Calculated properties

According to r2SCAN+rVV10, the etch step (*Si)SiF3 + *Si-F → *Si + *Si + SiF4(g) (SiF4 leaving, with a neighbour's F; once the site has reacted with 2 F2) on (2×1) Si(100) with F on every dimer atom, one each (in-plane supercell area: 1.18 nm2) has a Si-F separation at the saddle point (bond formed in the reaction) of 1.66 Å, a r(Si-F) at the TS, bond broken of 2.11 Å, a Si-Si distance at the transition state, a bond that the reaction breaks of 2.94 Å and a lower bound on the imaginary frequency of the first-order saddle point of 163 cm-1.
According to r2SCAN+rVV10, the etch step (*N)2(*NH)SiF + HF(g) + NH3(g) → (*N)2SiF2···*NH2 + NH3(g) (HF adding across the Si-N back bond (to *NH), with NH3 as the proton's relay) on (0001) surface of β-Si3N4 with 6.0 OH nm⁻² and 6.0 NH nm⁻² (in-plane supercell area: 1.50 nm2) (remark: the surface is metastable, as it has a lower form) has a Si-F separation at the saddle point (bond formed in the reaction) of 1.74 Å, a N-H distance at the transition state (a bond that the reaction forms, shorter of two) of 1.01 Å, a N-H distance at the transition state (a bond that the reaction forms, longer of two) of 1.30 Å, a r(F-H) at the TS, bond broken of 2.78 Å, a r(N-H) at the TS, bond broken of 1.31 Å and a lower bound on the imaginary frequency of the first-order saddle point of 869 cm-1.